First-principles data

[HSE06] MgTi₂C [R3̄m, #166], substitutional silicon on the carbon site (SiC), 1 in 7: substitution energy = 2.93 eV
[r²SCAN+D3(BJ)+SOC] PbMnBr₄ [P2/m, #10], freestanding sheet, 1 layer: net magnetic moment = 0.83 μB/atom
[MACE-MPA-0 (machine-learned potential)] YPdGa₂Al₄ [P4/mmm, #123], neutral native yttrium interstitial (Yᵢ), 32-atom cell, from the pure elements: formation energy = 1.82 eV
[r²SCAN] CdO [P63/m], (0001) surface, 5.6 Å film: surface energy = 0.74 J/m2; vs experimental value: CdO (Fm-3m): mean surface energy 0.5 J/m² (rough surface enthalpy from heat of dissolution of powder, heat of solution calorimetry)
[PBEsol] hP16-tungsten triboride, neutral tungsten monovacancy (VW) (site 1 of 2), 48-atom cell: density of states within about 0.4 eV of the Fermi level = 0.255 states/eV per atom
[HSE12s] NbMo₄SSe₉ [Cm, #8]: density of states within about 0.4 eV of the Fermi level = 0.285 states/eV per atom
[optB88-vdW] Ga₄B₂As₅Sb [P3m1, #156] (remark: doubtful: it includes the strain energy of another functional's geometry): formation energy = 0.00 eV/atom
[PET-OMat-S (machine-learned potential)] (100)-oriented MnAuZn₂ surface [I4̄m2, #119], 4.0 Å film: surface energy = 1.06 J/m2